DFT results

[PBE0] BaY₂SiO₃N₂ (Fmmm, No. 69): theoretical minimum vertical gap between the valence and conduction bands = 3.81 eV, theoretical Eg (with SOC) = 3.76 eV, mass per unit volume = 5.85 g cm⁻³, signed distance to the hull of all other phases (positive above) = 130 meV per atom
[r²SCAN+rVV10] BeTe (Pnnm, No. 58): mass per unit volume = 4.83 g cm⁻³, cohesive energy (E_coh) = 3.58 eV atom⁻¹ [expt.: BeTe (F-43m): density 5.09 g/cm³, cohesive energy 661 kJ/mol (heats of formation)]
[r²SCAN+rVV10] K₄Ba₈SbAs₃O₄ (Pm, No. 6): shear modulus G = 22 GPa, tensile modulus = 54 GPa
[r2SCAN meta-GGA] LiMgAl4V6O16 (R-3m), species: H2 O2: energy release (−ΔE) on reactive uptake of H₂ = 0.00 eV per molecule, gravimetric H₂ uptake in the first step = 0.00 %, energy release (−ΔE) on reactive uptake of O₂ = 6.32 eV per molecule, gravimetric O₂ uptake in the first step = 3.2 %
[r2SCAN meta-GGA] Li₂₃Zr₁₂N₂₃ (P31m, No. 157), neutral N-site vacancy (VN): change in net magnetic moment per vacancy = 1 μB
[r2SCAN meta-GGA] La₃Mo₂N₆ (I4/mmm, No. 139): ΔHf = -1.26 eV atom⁻¹
[r²SCAN+rVV10] Cd₂Si₂SbAs₃ (Pc, No. 7), (100) face: CBM depth below vacuum (semi-local functional) = 3.99 eV, E_vac − E_VBM (semilocal DFT) = 5.05 eV
[r²SCAN+rVV10] Ga₄Te₃Se (P6₃/mmc, No. 194): shear modulus G = 17 GPa, tensile modulus = 42 GPa
[r²SCAN+rVV10] BiAsS₃ (P2₁/c, No. 14): mass per unit volume = 5.20 g cm⁻³, signed distance to the hull of all other phases (positive above) = 40 meV per atom, cohesive energy (E_coh) = 3.24 eV atom⁻¹
[r2SCAN meta-GGA] NpCoC (P4₂/mmc, No. 131): net magnetic moment μ = 0.00 μB/atom
[r2SCAN meta-GGA] Pt17Ge9 (Amm2), neutral Pt vacancy, Pt-rich: energy of formation = 0.10 eV
[HSE06 hybrid DFT] Li₂Mg₂Hg₃Al₂S₉ (P1, No. 1): theoretical energy gap = 2.96 eV
[r2SCAN meta-GGA] SrMn₃InAl₇Te₁₆ (P1, No. 1): shear modulus G = 13 GPa, tensile modulus = 33 GPa
[r²SCAN+rVV10] TlZr₂AsSe₂ (P3̄m1, No. 164): shear modulus G = 33 GPa, tensile modulus = 85 GPa
[DFT (PBEsol)] pyrite-type PtAs₂: mass per unit volume = 10.71 g cm⁻³, signed distance to the hull of all other phases (positive above) = -328 meV per atom [expt.: density 10.58 g/cm³ (pyrite)]
[r2SCAN meta-GGA] Pt₈Zn (I4/mmm, No. 139), (100) face: surface formation energy = 1.95 J/m^2